{"formula": "rhombohedral SrMoF6", "sg": "No. 148", "case": "substitutional O impurity at the F site (OF), 4.17% O-doped", "xc": "DFT (r2SCAN)", "spin polarization near the Fermi level [%]": 100, "net spin magnetic moment per cell [μB]": 7, "highest spin magnetic moment among all atomic sites [μB]": 1.263}
{"formula": "CoCu2Al", "sg": "C2/m", "case": "(010) surface, 5.4 Å film", "xc": "r2SCAN+rVV10", "remark": "doubtful", "spin polarization near the Fermi level [%]": -19.04}
{"formula": "orthorhombic VCl2I", "sg": "No. 38", "case": "substitutional Pb impurity at the vanadium site (Pb_V), sublattice concentration 1/8", "xc": "r2SCAN+D3(BJ)", "spin polarization near the Fermi level [%]": 92.16, "net spin magnetic moment per cell [μB]": 13, "highest spin magnetic moment among all atomic sites [μB]": 1.902}
{"formula": "cubic FeZrF6", "sg": "No. 225", "xc": "DFT (r2SCAN)", "spin polarization near the Fermi level [%]": -100, "highest spin magnetic moment among all atomic sites [μB]": 3.656}